Task: estimate the r²SCAN+rVV10 result for a surface Hf atom (bonded to 5 O, and to As of the adsorbate; 0.9 Å below the adsorbate-free surface's top heavy atom) beside intact adsorbed AsH3 on bare monoclinic HfO2(001) (coverage 0.95 per nm²) (remark: the surface is metastable, as it has a lower form).
Answer: minimum bond distance r_min(Hf–O) 1.97 Å, longest Hf–O bond 2.29 Å and d(Hf–As_ads) 2.95 Å